DFT results

Crystal & Space group & Functional & Heat of formation [eV per atom] \\
\hline
Co$_{2}$Fe & P$\bar{3}$m1 & r²SCAN & -0.10 \\
Co6Ni4Pd3Cu11 & P2/m & r²SCAN & 0.00 \\
MnInO$_{5}$B & P3c1 & r2SCAN+U & -2.15 \\
NiCu$_{2}$O$_{3}$ & P$\bar{1}$ & r2SCAN+U+rVV10 & -0.93 \\
Mn3FeGe3 & P-31m & r²SCAN & -0.05 \\
Cu5FeGa4Rh2O13 & P-6m2 & r2SCAN+U+rVV10 & -1.39 \\
GaNi$_{6}$Mg & P4/mmm & GGA-PBEsol & -0.18 \\
Mn4AlSnGe & P3m1 & r²SCAN & -0.11 \\
Sn$_{2}$RuSc & P4/nmm & r²SCAN & -0.42 \\
Tl$_{5}$Au$_{2}$Tc & I4/mcm & r²SCAN & 0.27 \\
Ru$_{2}$BaO$_{5}$ & R3m & r²SCAN & -1.70 \\
PtMn$_{5}$As$_{2}$ & I4/mcm & r2SCAN+rVV10 & -0.40 \\
Ta$_{7}$Zr$_{2}$Sc$_{2}$C$_{9}$ & R$\bar{3}$m & r²SCAN & -0.82 \\
SrInRhO4 & P-1 & r²SCAN & -1.90 \\
TiAl$_{2}$S$_{4}$ & P$\bar{4}$m2 & r2SCAN+rVV10 & -1.34 \\
BaCu3SbO5 & P2221 & r²SCAN & -1.43 \\
Fe$_{6}$TaP$_{4}$ & P$\bar{6}$m2 & r²SCAN & -0.37 \\
InIrO & P4/nmm & r²SCAN & -0.60 \\
SiI$_{2}$F$_{2}$ & Fmm2 & SCAN & -1.83 \\
Rb2TlGaS4 & I-42m & r²SCAN & -0.98 \\
VTi$_{2}$Mn$_{2}$LiO$_{8}$ & P4$_{3}$2$_{1}$2 & r2SCAN+U & -2.74 \\
Mo$_{5}$O$_{14}$Cl$_{2}$ & Cm & r2SCAN+rVV10 & -1.96 \\
TaTlS$_{3}$ & Pnma & r2SCAN+rVV10 & -0.96 \\
Cu$_{2}$O$_{3}$ & Fdd2 & r²SCAN & -0.55 \\
Sn$_{3}$Au$_{2}$S$_{4}$ & R$\bar{3}$m & r2SCAN+rVV10 & -0.12 \\
NbCu$_{2}$O$_{3}$ & P2$_{1}$/m & r²SCAN & -1.67 \\
MgAg$_{2}$SiTe$_{4}$ & I$\bar{4}$ & r2SCAN+rVV10 & -0.31 \\
Nb6WBi & F4132 & r²SCAN & -0.04 \\
Ru$_{4}$O$_{9}$ & C2/c & r²SCAN & -1.10 \\
SrRbI$_{3}$ & Cmcm & r²SCAN & -1.89 \\
A-site-ordered perovskite BaLaCo2O6 & P4/mmm & r²SCAN & -2.22 \\
BeMg$_{2}$O$_{3}$ & Pm & r²SCAN & -2.94 \\